Calculated properties

crystal & symmetry & system & method & result \\
\hline
HfZr$_{2}$N(010) surface & #71 & t$_{film}$ = 6.6 Å & HSE06 & near-Fermi-level density of states (DOS, window half-width ≈ 0.2 eV) 0.546 states/eV per atom \\
ScMnRuSi$_{2}$(100) surface & #119 & t$_{film}$ = 7.7 Å & r2SCAN & near-Fermi-level density of states (DOS, window half-width ≈ 0.2 eV) 0.485 states/eV per atom; spin polarization around the Fermi energy 8.50 %; maximum spin magnetic moment on a single atom 3.672 Bohr magnetons \\
VWFe2 & - & (110) film, about 8 Å thick, with Ru for the outermost Fe & PBEsol & near-Fermi-level density of states (DOS, window half-width ≈ 0.2 eV) 0.803 states/eV per atom \\
ZrMnGe$_{2}$ & #129 & - & PBEsol & near-Fermi-level density of states (DOS, window half-width ≈ 0.2 eV) 0.442 states/eV per atom; spin polarization around the Fermi energy 2.48 %; G$_{H}$ 85.44 GPa; Hill-averaged Young's modulus 211.8 GPa; elastic modulus C$_{11}$ 218.6 GPa; elastic modulus C$_{12}$ 118.2 GPa \\